reaction Ni(Cp)* + H* → Ni* + CpH* on Al-terminated Ni2Al3(10-11) by rev-vdW-DF2 (remark: the saddle is only one stage's, and another may be higher; DFT didn't follow the whole path) → stretched Ni-C bond length in the TS geometry (bond breaking) 2.93 Å, C···H distance in the TS geometry (bond making) 1.14 Å, ν_imag of the transition state (magnitude, slab frozen) 86 cm-1, net Bader charge of the adsorbate at the transition state -3.41 e, ZPE difference between transition state and initial state 0.02 eV